First-principles data

According to DFT-PBEsol, the (001) face of ordered RhAs0.5Sb0.5 [P2_1/c] (5.8 Å film) has an electronic DOS in a window of about ±0.2 eV centered on the Fermi energy of 0.735 states/eV per atom.

At the r²SCAN+D3(BJ) level, the (010) face of InAl2Sb3 [Cc] (6.7 Å film) shows a valence band maximum below the vacuum level of 5.0 eV.

At the r²SCAN+SOC level, Zr2AuAg [P4/mmm] shows an electronic DOS in a window of about ±0.4 eV centered on the Fermi energy of 1.022 states/eV per atom.

At the PET-OMat-S (machine-learned potential) level, the Al_Ta (q = 0) defect in Ta2CoAl3 [R-3m] (24-atom cell, from the pure elements) shows an E_form of 1.0 eV.

According to r²SCAN+D3(BJ)-ATM, the (11-20) face of TaV3Ga2C2 [P3m1] (5.9 Å film) (remark: doubtful: it includes the strain energy of another functional's geometry) has a γ_surf of 3.0 J/m^2.

According to LDA (VWN), the (110) face of ScHfZn2 [Fm-3m] (9.3 Å film) has a theoretical E_gap of 0.0 eV.

At the DFT-PBEsol level, the (001) face of Fe [Fm-3m] (6.8 Å film) shows a γ_surf of 3.0 J/m^2. Experiment gives Fe (phase not stated) a mean surface energy of 1.95 J/m² (crystal-vapour).

At the DFT-PBEsol level, the Y_Sc defect in Sc2TiNbGe2 [P-4m2] (1 in 8) shows a substitution energy of 0.2 eV.

At the DFT-r2SCAN level, a neutral Si vacancy (site 1 of 3) in TiRu6Si5 [C2/m] (36-atom cell, from the pure elements) (remark: doubtful) shows an E_form of 1.3 eV.

At the DFT-PBEsol level, MgZr3Pt2PdIn2 [Amm2] (remark: without LO-TO splitting) shows a highest phonon wavenumber at q = 0 (without LO–TO splitting) of 320 cm⁻¹.

At the DFT-r2SCAN level, SrAu2Ga [P6_3/mmc] shows a formation energy from the elements of -0.6 eV/atom.

At the r²SCAN+rVV10 level, YTaN2O [Pnma] shows a mh* (harmonic average over directions) of 0.324 m_e.

According to GFN1-xTB (tight binding), the P_Ge defect (site 4 of 5) in ordered Sn0.1Ge0.9 [Cm] (1 in 27) has an electronic DOS in a window of about ±0.4 eV centered on the Fermi energy of 0.197 states/eV per atom.

According to DFT-r2SCAN, Co4Pt4Ni5Rh [Pm] (remark: doubtful: it includes the strain energy of another functional's geometry) has an E_mix (ref. Co2Pt2Ni3 and Co2Pt2Rh3, both R3m) of -7.47 meV atom⁻¹.

According to DFT-r2SCAN, Sn substituting for Si (site 1 of 2) in Ge3Si2 [I-4m2] (1 in 20) has a lattice constant a of 3.954 Å, a cell parameter along the c axis of 27.96 Å, an average nearest-neighbor distance at the 4-coordinate dopant site of 2.585 Å and an atomic volume change ΔΩ/Ω0 of 1.204 %.

According to DFT-r2SCAN, the (110) face of ZrTaIr2 [P4/mmm] (8.4 Å film) has an electron work function of 4.2 eV.

At the DFT-HSE06 level, the (010) face of ordered In0.6Ga0.4As0.8Sb0.2 [Cm] (4.2 Å film) shows a valence band maximum below the vacuum level of 5.5 eV.

According to HISS, a (010)-oriented slab of IrAsTe (about 12 Å thick, with Se for the outermost Te) has a valence band maximum below the vacuum level of 6.0 eV.

According to DFT-PBEsol, Ni4ZnAl [C2/m] has a volume per atom of 11 A^3/atom.

According to DFT-PBEsol, Sr5Ta3SbO15 [P3m1] has a mh* (harmonic average over directions) of 1.597 m_e.

At the MACE-MPA-0 (machine-learned potential) level, a sheet of TaMoSe3Te [Cm] (1 layer) (remark: doubtful: it includes the strain energy of another functional's geometry) shows a formation energy from the elements of -0.6 eV/atom.

At the DFT-HSE06 level, the (100) face of Sc4RuCo [I422] (6.3 Å film) (remark: doubtful: it includes the strain energy of another functional's geometry) shows a γ_surf of 1.1 J/m^2.

At the DFT-r2SCAN level, ordered Sn0.1875Si0.3125Ge0.5 [R3m] shows a formation energy from the elements of 0.1 eV/atom.

According to DFT-PBEsol, Ba2AuO2I [R-3m] has a volume per atom of 28 A^3/atom.

According to BEEF-vdW, the F_i (q = 0) defect in Cs2Ga3 [Fmmm] (30-atom cell, Cs-rich) (remark: doubtful: it includes the strain energy of another functional's geometry) has an E_form of -4.2 eV.

According to r²SCAN+SOC, the (11-20) face of CsCaSbBr6 [P312] (11.0 Å film) (remark: doubtful: it includes the strain energy of another functional's geometry) has a γ_surf of 0.2 J/m^2.

At the DFT-PBEsol level, the (110) surface of Mn2CoAl [P4mm] (6.0 Å film) (remark: doubtful) shows an electron work function of 4.9 eV.

According to r²SCANh, Pb6STe2Se3 [C2/m] has a theoretical E_gap of 1.1 eV.

At the DFT-r2SCAN level, the Cd_Mg defect in MgAuBiTe3 [P2_1/m] (1 in 4) shows a lattice constant a of 8.757 Å, a unit cell dimension b of 4.460 Å, a cell parameter along the c axis of 9.579 Å, an average nearest-neighbor distance at the 6-coordinate dopant site of 3.051 Å and an atomic volume change ΔΩ/Ω0 of 1.142 %.

At the DFT (LDA) level, K2PtIBr3 [Amm2] (remark: doubtful: it includes the strain energy of another functional's geometry) shows an E_mix (ref. K2PtBr4 and K2PtI4, both P4/mmm) of 1.086 meV atom⁻¹.

According to mBEEF, AgAuSn [F-43m] has a theoretical E_gap of 0.0 eV.

At the r²SCAN-L level, VSiC2 [P3m1] shows an electronic DOS in a window of about ±0.4 eV centered on the Fermi energy of 0.386 states/eV per atom.